DFT results

formula, space group, case, functional, remark, net magnetic moment μ [Bohr magnetons per atom]
U2N2Te, I4/mmm, -, PBEsol, -, 0.80
Rb3ErV2O8, P-3m1, -1.2% biaxial strain in the (11-20) plane, HSE06, not the ground state, 0.21
tetragonal PtMnP, P4/nmm, -, HSE06, -, 1.30
rhombohedral MoBaF6, R-3, -, EV93, -, 0.25